DFT results

Formula	Symmetry	Theory	Result
intermetallic Hf3Pt12Zn	P4/mmm	r²SCAN	shear elastic modulus 102 GPa; E 267 GPa; Poisson ratio (ν) 0.32; density 19.4 g/cm³; bulk modulus (K) 244 GPa; Ranganathan–Ostoja-Starzewski anisotropy index 0.37
calcium lanthanum ruthenium carbide (CaLa2RuC4)	C2/m	r²SCAN	density of states at the Fermi energy 0.38 per eV per atom